{"formula": "ZrTiN2", "sg": "C2", "xc": "DFT-HSE06", "remark": "doubtful: it includes the strain energy of another functional's geometry", "formation energy [eV/atom]": -1.77}
{"formula": "BaCaFeN2", "sg": "C2/m", "xc": "PET-OMat-S (machine-learned potential)", "formation energy [eV/atom]": -0.64}
{"formula": "Pt2CuAl4", "sg": "C2/m", "xc": "PET-OMat-S (machine-learned potential)", "formation energy [eV/atom]": -0.63}
{"formula": "Cs2KZrOF5", "sg": "I4mm", "xc": "DFT (LDA)", "remark": "doubtful: it includes the strain energy of another functional's geometry", "formation energy [eV/atom]": -3.35}
{"formula": "C10H8ClP3", "sg": "P-1", "xc": "rVV10", "formation energy [eV/atom]": 0.02}
{"formula": "CdCoAl4O8", "sg": "F-43m", "xc": "r2SCAN+rVV10", "formation energy [eV/atom]": -2.74}
{"formula": "BaSrMnSbO6", "sg": "F-43m", "xc": "mBEEF", "formation energy [eV/atom]": -2.46}
{"formula": "Ti3MoCu4", "sg": "R-3m", "xc": "MACE-MPA-0 (machine-learned potential)", "formation energy [eV/atom]": 0.04}
{"formula": "Rb3VTe4", "sg": "I-43m", "xc": "PET-OMAD-S (machine-learned potential)", "formation energy [eV/atom]": -0.66}
{"formula": "CsHg2TlTe4", "sg": "I222", "xc": "DFT-r2SCAN", "formation energy [eV/atom]": -0.44}
{"formula": "ZrCrAl6", "sg": "P4/mmm", "xc": "MACE-MPA-0 (machine-learned potential)", "formation energy [eV/atom]": -0.28}
{"formula": "CuSnBi2", "sg": "I-42d", "xc": "DFT-HSE06", "remark": "doubtful: it includes the strain energy of another functional's geometry", "formation energy [eV/atom]": 0.19}
{"formula": "TiPt2Si6", "sg": "P-3m1", "xc": "DFT-HSE06", "remark": "doubtful: it includes the strain energy of another functional's geometry", "formation energy [eV/atom]": -0.39}
{"formula": "Ta4AlGa", "sg": "Cmmm", "xc": "DFT-PBEsol", "formation energy [eV/atom]": -0.12}
{"formula": "Y4PdAu2Zn", "sg": "R-3m", "xc": "BEEF-vdW", "formation energy [eV/atom]": -0.73}
{"formula": "BaB2HfO6", "sg": "R-3", "xc": "DFT-PBEsol", "formation energy [eV/atom]": -3.07}
{"formula": "Y3PdNiCuAl3", "sg": "P-6", "xc": "TM", "formation energy [eV/atom]": -0.61}
{"formula": "Zr2Ge", "sg": "P4/nmm", "xc": "DFT-PBEsol", "formation energy [eV/atom]": -0.74}
{"formula": "Co2Ga2Ge", "sg": "P-3m1", "xc": "DFT-r2SCAN", "formation energy [eV/atom]": -0.18}
{"formula": "Ga2B4N3As3", "sg": "Amm2", "xc": "HSE06+D3(BJ)", "remark": "doubtful: it includes the strain energy of another functional's geometry", "formation energy [eV/atom]": 0.12}
{"formula": "RbNaZnS2", "sg": "C2/c", "xc": "MACE-MPA-0 (machine-learned potential)", "formation energy [eV/atom]": -1.03}
{"formula": "Zr2Pt3", "sg": "Cmcm", "xc": "PET-MAD-S 1.6 (machine-learned potential)", "formation energy [eV/atom]": -1.13}
{"formula": "Cd2Hg3S2Te3", "sg": "Imm2", "xc": "MS-PBEl", "remark": "doubtful: it includes the strain energy of another functional's geometry", "formation energy [eV/atom]": -0.09}
{"formula": "SrCu2F6", "sg": "C2/m", "xc": "DFT-PBEsol", "formation energy [eV/atom]": -2.23}